DFT results

compound  space group  system  method  remark  result  measured
Pb2ZrTiO6  I4mm  -  r²SCAN  -  unit-cell parameter a 5.693 Å; lattice parameter c 8.369 Å  -
orthorhombic CsPbF<sub>3</sub> (cesium lead fluoride)  #38  -  r²SCAN  doubtful: it includes the strain energy of another functional's geometry  ΔH<sub>f</sub> -2.69 eV per atom  -
Cd5STe4  Cm  neutral Cd vacancy (site 2 of 5), 30-atom cell  GGA-PBE  doubtful  M<sub>tot</sub> per cell 0.388 μB; maximum spin magnetic moment on a single atom 0.028 μB  -
2H-WSe<sub>2</sub>  -  Cl dopant on a Se site, 1 in every 16 substituted  GGA-PBE  doubtful: the cell may not be fully relaxed  M<sub>tot</sub> per cell 0.005 μB; maximum spin magnetic moment on a single atom 0.001 μB  -
orthorhombic HfTa<sub>2</sub>C<sub>3</sub> (hafnium tantalum carbide)  #63  -  GGA-PBEsol  -  ΔH<sub>f</sub> -0.79 eV per atom  -
tetragonal NiCuAl intermetallic  #107  In dopant on an Al site, 1 in every 9 substituted  PET-OMat-S (machine-learned potential)  -  ΔE<sub>sub</sub> 1.44 eV  -
hexagonal Re  #194  -  GGA-PBE  -  unit-cell parameter a 2.775 Å; lattice parameter c 8.952 Å; crystal density 20.71 g/cm^3; average nearest-neighbor distance 2.752 Å; shortest interatomic distance 2.752 Å  Re (hcp, P63/mmc): density 21.02 g/cm³ (293 K)
Hf<sub>3</sub>ZrSn<sub>4</sub>Se<sub>16</sub> (hafnium zirconium tin selenide)  -  2D slab  GGA-PBE  -  average DOS within approximately ±0.4 eV of the Fermi level 0.205 states/eV per atom  -
monoclinic MgPbSSe  #8  -  PET-OMat-S (machine-learned potential)  -  volume 23.8 Å³ per atom  -
rhombohedral Na<sub>2</sub>TaNbO<sub>6</sub> (sodium tantalum niobium oxide)  #148  (11-20) surface, 8.3 Å thick  GGA-PBE  -  electron affinity χ 3.90 eV  -
orthorhombic Ga<sub>4</sub>P<sub>3</sub>As  #38  neutral P vacancy defect (site 2 of 2), 32 atoms per supercell  r²SCAN  -  average outward breathing displacement of the defect's nearest neighbours -0.116 Å; max. displacement of host atoms 0.451 Å  -
monoclinic InAlN<sub>2</sub> (indium aluminum nitride)  #8  (010) surface, 6.6 Å thick  r²SCAN  -  average nearest-neighbor distance 1.900 Å; separation of the film's two opposite outermost atomic planes 5.326 Å; shortest interatomic distance 1.795 Å  -